First-principles data

transition-state theory on optB88-vdW//r2SCAN+rVV10 gives the reaction [C6H5O3P]H* + HfCl4 → [C6H5O3P]HfCl3* + HCl at a full inhibitor layer of phenylphosphonic acid (bound by PhPO3H2 → PC6H6O3* + ½ H2; 2.0 per nm²) on clean W(110) surface (1.48 nm² cell, gas at 10 Pa) (remark: not checked against measurements; with estimated vibrations) a Arrhenius activation energy of the reaction from the adsorbed state (250 °C) of 0.65 eV, a log10 of the rate constant of the reaction from the adsorbed state in s⁻¹ (250 °C) of 6.9, a log10 of the reverse rate constant in s⁻¹ (250 °C) of 11.8, a Arrhenius activation energy of desorption of the gaseous product (250 °C) of 0.38 eV, a log10 of the rate constant of desorption of the gaseous product in s⁻¹ (250 °C) of 12.6 and a log10 of the reaction probability per collision (250 °C) of -0.1.
transition-state theory on optB88-vdW//r2SCAN+rVV10 gives the reaction O-H* + Ta(NtBu)(NMe2)3 → O-Ta(NtBu)(NMe2)2* + HNMe2 (Ta(NtBu)(NMe2)3 = (tert-butylimido)tris(dimethylamido)tantalum) at a full inhibitor layer of (dimethylamino)trimethylsilane (bound by SiMe3(NMe2) + H* → SiC3H9* + C2H7N; 2.8 per nm²), less one molecule per cell, on amorphous SiO2 with 4.1 OH per nm² (1.45 nm² cell, gas at 10 Pa) (remark: not checked against measurements; includes a rearrangement of the surface; one patch of a glass that a learned potential made; the slab has a lower form; with estimated vibrations) a log10 of the reverse rate constant in s⁻¹ (250 °C) of 6.5 and a log10 of the reaction probability per collision (250 °C) of 0.0.
transition-state theory on optB88-vdW//r2SCAN+rVV10 predicts that the reaction [C6H13BO2]* + Ru(tmm)(CO)3 → [C6H13BO2]Ru(tmm)(CO)2* + CO (Ru(tmm)(CO)3 = tricarbonyl(trimethylenemethane)ruthenium) at a full inhibitor layer of pinacolborane (bound by HBpin → HBpin*; 2.2 per nm²), less one molecule per cell, on TiN (100), bare (1.78 nm² cell, gas at 10 Pa) (remark: not checked against measurements; from a constrained structure, not a true saddle; its electronic state is in doubt; with estimated vibrations) has a log10 of the rate constant of the reaction from the adsorbed state in s⁻¹ (250 °C) of -13.5.
transition-state theory on HSE06-D3(BJ)//r2SCAN+rVV10 gives the reaction [C6H5N]H* + ZrCp(NMe2)3 → [C6H5N]Zr(C5H5)(NMe2)2* + HNMe2 (ZrCp(NMe2)3 = (cyclopentadienyl)tris(dimethylamido)zirconium) at a full inhibitor layer of aniline (bound by aniline + OH* → C6H6N* + H2O; 4.2 per nm²) on amorphous HfO₂ film surface with an areal OH density of 6.7/nm² (1.19 nm² cell, gas at 10 Pa) (remark: not checked against measurements; from a constrained structure, not a true saddle; one patch of a glass that a learned potential made; with estimated vibrations) a log10 of the rate constant of the reaction from the adsorbed state in s⁻¹ (250 °C) of -25.8.
rev-vdW-DF2//r2SCAN+rVV10 predicts that tetrakis(dimethylamido)hafnium adsorbed on a full inhibitor layer of aniline (bound by aniline → C6H6N* + ½ H2; 3.9 per nm²), less one molecule per cell, on clean Cu(100) surface (1.01 nm² cell) (remark: not checked against measurements) has a molecular adsorption energy (negative if bound) of -0.93 eV.
r2SCAN+rVV10 gives the reaction HfCp2Me2 → C12H15Hf* + H* (by C-H scission; HfCp2Me2 = bis(cyclopentadienyl)dimethylhafnium) at a full inhibitor layer of aniline (bound by aniline → C6H6N* + ½ H2; 1.9 per nm²), less one molecule per cell, on clean Ru(0001) surface (1.57 nm² cell) (remark: not checked against measurements) a transition-state energy (relative to the separated reactants) of -1.04 eV, an activation barrier (from the adsorbed state) of 0.58 eV, a shift of the transition-state energy by the inhibitor (inhibited less uninhibited surface, each at its best site) of 0.35 eV and a reaction energy (from the separated reactants to the adsorbed products) of -2.13 eV.
optB88-vdW//r2SCAN+rVV10 gives bis(ethylcyclopentadienyl)ruthenium adsorbed on a full inhibitor layer of (dimethylamino)trimethylsilane (bound by SiMe3(NMe2) → SiC3H9* + C2H6N*; 1.1 per nm²), less one molecule per cell, on (2×1)-O/Mo(110) with 1/2 ML of O at 3-fold sites (1.82 nm² cell) (remark: not checked against measurements) a molecular adsorption energy (negative if bound) of -1.29 eV.
ωB97M-V//r2SCAN+rVV10 predicts that the reaction N-H* + HfCl4 → N-HfCl3* + HCl at a full inhibitor layer of pinacolborane (bound by HBpin + H* → BC6H12O2* + H2; 1.7 per nm²) on a-Si₃N₄ with 4.3 NH₂/nm² and 4.3 NH/nm² (1.16 nm² cell) (remark: not checked against measurements; its edge-sharing tetrahedra may be unusually reactive; one patch of a glass that a learned potential made; the slab has a lower form) has a reaction energy (from the separated reactants to the adsorbed products) of -0.84 eV.